Calculations on zinc-blende CdS [No. 216] with r2SCANh yield a total magnetic moment per atom of 0.0 Bohr magnetons per atom.
Calculations on LiCdSb [F-43m] with DFT-r2SCAN yield a total magnetic moment per atom of 0.0 Bohr magnetons per atom.
With r2SCAN+rVV10, we obtain for Ti2Os2Be [I4/mmm] a total magnetic moment per atom of 0.2 Bohr magnetons per atom.
Calculations on PbThO2(TeO3) [No. 8] with r2SCANh yield a total magnetic moment per atom of 0.0 Bohr magnetons per atom.
Calculations on Th2AlH4 [No. 140] with r2SCAN+D4 yield a total magnetic moment per atom of 0.0 Bohr magnetons per atom.
With DFT-PBEsol, we obtain for triclinic Mg2B2O5 a total magnetic moment per atom of 0.0 Bohr magnetons per atom.
Calculations on K3ZnPH2 [No. 8] with r2SCANh yield a total magnetic moment per atom of 0.0 Bohr magnetons per atom.
Calculations on ThHfBr2Cl6 [No. 5] with r2SCAN+rVV10 yield a total magnetic moment per atom of 0.0 Bohr magnetons per atom.
With DFT-PBE, we obtain for tetragonal NbRu a total magnetic moment per atom of 0.0 Bohr magnetons per atom.
With DFT-PBE, we obtain for Li8AlAs [No. 166] a total magnetic moment per atom of 0.0 Bohr magnetons per atom.
Calculations on Pd8Pt [No. 139] with DFT-PBE yield a total magnetic moment per atom of 0.0 Bohr magnetons per atom.
With DFT-r2SCAN, we obtain for CaCoO(AsO4) [No. 2] a total magnetic moment per atom of 0.0 Bohr magnetons per atom.